Computed values

formula  space group  system  functional  result
Hf$_2$AgNi  Amm2  -  GGA-PBEsol  density of states within about 0.2 eV of the Fermi level 1.036 states/eV per atom; mean Fermi velocity 2.386 10⁵ m/s; shear modulus (Hill average) 31.81 GPa; Young's modulus (Hill average) 88.78 GPa; Drude plasma energy (mean over directions) 3.452 eV; resistivity times mean free path, ρλ (mean over directions) 11.62 10⁻¹⁶ Ω m²
SrFeN  P4/nmm  -  GGA-PBEsol  density of states within about 0.2 eV of the Fermi level 0.310 states/eV per atom; spin polarisation near the Fermi level -8.96 %; shear modulus (Hill average) 26.10 GPa; Young's modulus (Hill average) 70.39 GPa; elastic constant C11 124.5 GPa; elastic constant C12 67.98 GPa
SrIrZnGa  R3m  -  r²SCAN  density of states within about 0.2 eV of the Fermi level 0.522 states/eV per atom; mean Fermi velocity 4.624 10⁵ m/s; Drude plasma energy (mean over directions) 4.332 eV; Drude plasma energy (in the basal plane) 5.204 eV; resistivity times mean free path, ρλ (mean over directions) 17.10 10⁻¹⁶ Ω m²; resistivity times mean free path, ρλ (in the basal plane) 12.17 10⁻¹⁶ Ω m²
Nb$_2$Ta$_2$CN$_3$  Pm  -  LDA  density of states within about 0.2 eV of the Fermi level 0.406 states/eV per atom
ZrAuCl$_6$  P$\bar{1}$  (010) plane strained biaxially by -1%  rVV10  density of states within about 0.2 eV of the Fermi level 0.588 states/eV per atom; energy relative to the unstrained cell 1.114 meV/atom; mean in-plane stress, positive in tension -0.716 GPa
TaNbP$_2$  Pmm2  (010) plane strained biaxially by +1.5%  GGA-PBEsol  density of states within about 0.2 eV of the Fermi level 0.114 states/eV per atom; energy relative to the unstrained cell 7.022 meV/atom; mean in-plane stress, positive in tension 4.847 GPa
PtNi$_2$Ga  P4/mmm  -  mBEEF  density of states within about 0.2 eV of the Fermi level 0.439 states/eV per atom; mean Fermi velocity 3.601 10⁵ m/s; spin polarisation near the Fermi level -49.71 %; largest spin moment on one atom 0.542 μB
Zn3S2Se  Immm  -  WC  density of states within about 0.2 eV of the Fermi level 0.209 states/eV per atom
B3GaAs4  P3m1  on the lattice of B3GaP4  LDA  density of states within about 0.2 eV of the Fermi level 0.129 states/eV per atom
Hf$_2$TaSi$_6$  C222  -  HISS  density of states within about 0.2 eV of the Fermi level 0.204 states/eV per atom
NbRh$_2$Cu  P4/mmm  -  PBEsol+SOC  density of states within about 0.2 eV of the Fermi level 0.243 states/eV per atom; mean Fermi velocity 4.831 10⁵ m/s
AuPt$_2$  P$\bar{3}$m1  -  WC  density of states within about 0.2 eV of the Fermi level 1.213 states/eV per atom; mean Fermi velocity 4.071 10⁵ m/s